| Crystal | Theory | Result |
|---|---|---|
| C–Ge in Al18Ga18N36 | VASP (PBE+U) | level above the valence edge 0.4860 eV; barrier to hole capture 0.00226 eV; DLTS peak temperature 232 K; radiative electron capture coefficient 3.43 10⁻¹³ cm³/s |
| Sr in 10 nm of Ga20In16N36 | VASP (HSE06 on PBE+U geometries) | level above the valence edge 0.7863 eV; barrier to electron capture 0.156 eV; log10 of the SRH lifetime -7.98 s; internal quantum efficiency at 1000 A/cm² 38.7 % |
| Ba–S in GaN | VASP (PBE+U) | level above the valence edge 1.101 eV; barrier to hole capture 0.210 eV; log10 of the hole capture coefficient -9.65 cm³/s; luminescence energy 1.69 eV |
| Zn incorporated into AlN | HSE06 with charge correction, and PBE+U band edges corrected to HSE06 | level above the valence edge 0.9223 eV |